First-principles data

At the ωB97X-D3(BJ) level, gaseous Ta(OEt)2⁺ (singlet, cation of: diethoxotantalum) (remark: a ground state's spin is unsure) shows a distance between the central Ta atom and a coordinating O atom of 1.799 Å and an O-Ta-O bond angle of 124 deg.